Calculated properties

r²SCAN on HSE06 geometries gives interstitial hydrogen next to a beryllium-on-boron substitution (H_i–Be_B) in cubic BN (charge -1, spin 1/2, about C3v symmetry, nucleus: B with 4 N at 1.54 to 1.59 Å and 1 H at 1.62 Å, 1.62 Å from the atom with the most spin, mean of 3 alike) (remark: this charge is never the stable one; in a test radical the isotropic part was over 25% off the all-electron value) an isotropic component of the boron-11 hyperfine interaction of -1.42 MHz and a ¹¹B anisotropic hyperfine constant b (A∥ = a + 2b) of 2.33 MHz.